We ran DFT-r2SCAN on LaNiAs (I4<sub>1</sub>md) and found that its plasma frequency is 1.84 eV, its Fermi-surface rms average of v<sub>F</sub> is 2.16 ×10⁵ m/s, its resistivity–mean free path product (ρλ) is 34.7 ×10⁻¹⁶ Ω m², its minimum plasma energy ħω_p is 1.35 eV, its largest principal value of ω<sub>p</sub> is 2.04 eV and its resistivity scaling figure of merit ρλ for the best axis is 27.9 ×10⁻¹⁶ Ω m².
When Rb<sub>3</sub>MnO<sub>3</sub> (P2<sub>1</sub>/c) is calculated with r2SCAN+U, the first-order pressure coefficient of the electronic gap is 83.5 meV/GPa, the computed band-gap deformation potential dE_g/d ln V is -3.19 eV, the computed dE_g^dir/d ln V is -3.19 eV, the d ln μ/d ln V of the magnetic moment μ is 0.11 and the bulk modulus (K) is 38.2 GPa.
When AgCuAl2O4 (P-6m2) is calculated with r2SCAN+SOC, the r²SCAN bandgap including SOC is 1.26 eV.
We ran DFT-r2SCAN on Ag<sub>4</sub>AuAl (Cmmm) and found that its average atomic basin volume of silver from Bader analysis is 17.1 Å³, its average atomic basin volume of gold from Bader analysis is 22.3 Å³ and its average atomic basin volume of aluminum from Bader analysis is 10.4 Å³.
When Ta<sub>2</sub>V<sub>3</sub>Rh (P6<sub>3</sub>/mmc) is calculated with DFT-r2SCAN, the bare conduction-electron plasma energy E<sub>p</sub> is 3.16 eV, the lowest unscreened intraband plasma energy over electric-field directions is 2.61 eV, the lowest plasmon energy ħω_pl is 9.05 eV, the solar absorptivity of the opaque material is 38 %, the VLT (10 nm film) is 14 % and the width of the hyperbolic region is 0.00 eV.
When Cs<sub>4</sub>Rb<sub>2</sub>Zn<sub>2</sub>O<sub>5</sub> (Cm) is calculated with DFT-r2SCAN, the ΔE(VB1–VB2) is 0.01 eV.
When Sc<sub>4</sub>IrAl<sub>3</sub> (Pmmm) is calculated with DFT-r2SCAN, the formation enthalpy is -0.6 eV per atom.
When Ta4V2Ga3C3 (C2/c) is calculated with DFT-r2SCAN, the mean atomic volume is 13 Å3/atom.